r2SCAN + T-matrix and Boltzmann transport gives an interstitial Fe atom in AsGa (charge q = 0, 2S = 2, n_def = 1×10²⁰ cm⁻³, T = 300 K, BTE-RTA) (remark: this method missed its lab check; leaves out scattering by the defect's spin or reorientation) a phonon frequency at 50% cumulative lattice thermal conductivity of 1.5 THz and a MFP below which phonons contribute 50% of the lattice thermal conductivity of 200 nm.
HSE06 (partly with r2SCAN force constants) + T-matrix and Boltzmann transport predicts that an interstitial H atom in GaN (BTE-RTA, T = 300 K, q = -1, n_def = 1e20 cm⁻³, carrier-phonon scattering not included) (remark: the same calculation in r2SCAN missed its lab check on dopants that give free carriers; the defect's scattering is probably a little low) has a phonon frequency at 50% cumulative lattice thermal conductivity of 2.5 THz and a MFP below which phonons contribute 50% of the lattice thermal conductivity of 620 nm.
PBEsol (partly with r2SCAN force constants) + T-matrix and Boltzmann transport gives a P dopant on a C site in 4H-CSi (4H, C(k) site, q = +1, defect concentration 1×10²⁰ cm⁻³, T = 300 K, RTA, free-carrier scattering neglected) (remark: the same calculation in r2SCAN missed its lab check on dopants that give free carriers; the defect's scattering is probably a little low) a phonon frequency at 50% cumulative lattice thermal conductivity of 3.7 THz and a MFP below which phonons contribute 50% of the lattice thermal conductivity of 1100 nm.
PBEsol (partly with r2SCAN force constants) + T-matrix and Boltzmann transport gives O on As's site in cubic BAs [F-43m] (charge +1, O relaxed off the site, no free-carrier scattering, 1e20 defects/cm³, 300 K, relaxation-time approximation) (remark: the same calculation in r2SCAN missed its lab check on dopants that give free carriers; from a small supercell, whose images affect the defect strongly) a phonon frequency at 50% cumulative lattice thermal conductivity of 1.6 THz and a MFP below which phonons contribute 50% of the lattice thermal conductivity of 860 nm.